Calculated properties

| crystal | space group | functional | result |
|---|---|---|---|
| trigonal LiNiSb2 | P-3m1 | r2SCAN | bulk resistivity at room temperature 14.3 uOhm cm |
| tetragonal CsRh2Bi2 | I4/mmm | r2SCAN | average volume per atom 29.4 Å³ per atom |